Within DFT-r2SCAN, V4Cr3 (Cm) is found to have a dNN(V–Cr) of 2.49 angstrom and a Cr–Cr nearest-neighbor distance of 2.50 angstrom.
PuWO6 (R-3) was studied in DFT-r2SCAN, where its dNN(W–O) equals 1.91 angstrom and its dNN(Pu–O) equals 2.06 angstrom.
Within DFT-r2SCAN, MnWNb2 (Fm-3m) is found to have a dNN(Nb–Mn) of 2.76 angstrom and a dNN(Nb–W) of 2.76 angstrom.
Within DFT-r2SCAN, Rh8Pt (I4/mmm) is found to have a Rh–Rh nearest-neighbor distance of 2.66 angstrom and a dNN(Rh–Pt) of 2.72 angstrom.
Within DFT-r2SCAN, Ba5Ga2Al3Pb (P-6m2) is found to have a dNN(Ga–Al) of 2.69 angstrom, a dNN(Ba–Pb) of 3.46 angstrom and a dNN(Ba–Ga) of 3.47 angstrom.
YNiCu2Zn (Imm2) was studied in DFT-r2SCAN, where its dNN(Ni–Cu) equals 2.35 angstrom, its dNN(Ni–Zn) equals 2.42 angstrom and its dNN(Y–Ni) equals 2.92 angstrom.
Within DFT-r2SCAN, Au3Cu4Mg2 (C2/m) is found to have a dNN(Cu–Au) of 2.68 angstrom, a Cu–Cu nearest-neighbor distance of 2.68 angstrom and a dNN(Mg–Cu) of 2.69 angstrom.
HgSe (Pnma) was studied in r2SCAN+rVV10, where its dNN(Hg–Se) equals 2.57 angstrom.